Simulation summary

DD-PBE0 predicts that F on O's site in amorphous In-Ga-Zn oxide (In:Ga:Zn = 2:2:1) (at an O site originally bonded to In at 2.05 Å, In at 2.13 Å, In at 2.16 Å, Fermi level at the conduction band minimum, against ½F2 and ½O2) (remark: a learned potential made the glass; not checked against measurements; one site in one model) has a formation energy of the defect in the +1 charge state of -0.46 eV and a formation energy of the defect in the -1 charge state of -0.69 eV.
r2SCAN+rVV10 predicts that tricarbonyl(trimethylenemethane)ruthenium adsorbed on a full inhibitor layer of pyrrole (bound by pyrrole → C4H4N* + ½ H2; 3.9 per nm²) on bare TiN(100) (1.78 nm² cell) has a closest approach of the molecule's O to any surface Ti atom of 2.26 angstrom, a precursor Ru height above the top non-hydrogen atom of the undisturbed layer of 0.9 angstrom and a Bader charge of the adsorbate of -0.05 e.
ωB97X-D3(BJ) predicts that gaseous C2H4 (name: ethylene) has an energy of zero-point vibrations of 1.398 eV, a minimum harmonic frequency ω_min of 836 cm-1 and a highest harmonic frequency ω_max of 3255 cm-1.
ωB97M-V//ωB97X-D3(BJ) gives gaseous Ru(acac)2(CO)⁻ (anion of: bis(acetylacetonato)(carbonyl)ruthenium) a multiplicity of the electronic ground state of 2.